Formula & Space group & Method & Atomic volume [Å³/atom] \\
\hline
MgZnSc$_6$Ti$_8$N$_{16}$ & No. 25 & DFT-r2SCAN & 10.2 \\